Computed values

- Hg1 Se2 Te4 Zn5 (P3m1): MVS theoretical smallest valence-to-conduction band gap at the same k-point 1.295 eV
- NiAs-type BaO: DFT-HSE06 theoretical smallest valence-to-conduction band gap at the same k-point 3.868 eV [expt.: BaO (NaCl type, Fm-3m): smallest direct gap 3.98 eV (single crystal, 2 K, direct gap at X point)]
- Cd2 Hg2 S3 Se1 (Pm), (010) plane strained biaxially by -1.5%: DFT-PBEsol (remark: doubtful: the gap is so narrow that the bands may be crossed or inverted) theoretical smallest valence-to-conduction band gap at the same k-point 0.078 eV
- La1 Nb1 O6 Zr1 (P3̄1c), keeping the LaTiNbO₆ lattice: DFT-HSE06 theoretical smallest valence-to-conduction band gap at the same k-point 5.553 eV, hole conductivity effective mass (directional harmonic mean) 0.888 m_e, G_VRH 57.13 GPa, isotropic Young's modulus in the Voigt–Reuss–Hill (VRH) scheme 155.7 GPa, single-crystal elastic constant C11 326.0 GPa, single-crystal elastic constant C12 203.1 GPa